Simulation summary

DFT-HSE06 predicts that tetragonal Zn2SnSiP4 in I-4 has a calculated band gap of 2.03 eV.
DFT-r2SCAN predicts that hexagonal HfNb2AlC2 in P63/mmc has a lattice constant a of 3.162 Å, a lattice constant c of 19.20 Å, a density of 8.296 g/cm³ and a mean distance to the nearest neighbour of 2.316 Å.